Simulation summary

Task: estimate the rev-vdW-DF2 result for atomic hydrogen incorporated interstitially just below the (110)-oriented W surface (H adlayer at 10.5 at./nm² (6 at./cell), most weakly held atom buried at its energetically preferred site 2.15–4.3 Å down, rest of the layer still on the surface).
Answer: frequency ν of the softest of the three localized H modes with the host held fixed 1138 cm-1, middle of the three vibrational frequencies of H (host atoms fixed) 1526 cm-1 and highest of the three H normal-mode frequencies in a rigid host 1538 cm-1